The C–Al complex (C(O)–Al(Zr)) in monoclinic zirconium(IV) oxide (P2₁/c) (charge 0, spin 1/2, on the O site with 3 Zr at a mean 2.09 Å, about C1 symmetry, nucleus: Zr with 7 O at 2.06 to 2.29 Å and 1 C at 2.78 Å, 2.78 Å from the atom with the most spin) was studied in HSE06 hybrid DFT (remark: this charge is never the stable one; the isotropic part is numerically unsure by about 3 MHz; the isotropic part lacks core polarization), where its ⁹¹Zr principal hyperfine coupling constant of smallest magnitude equals 6.44 MHz, its ⁹¹Zr principal hyperfine coupling constant of intermediate magnitude equals 13.5 MHz and its largest-magnitude principal value of the ⁹¹Zr hyperfine tensor equals 14.8 MHz.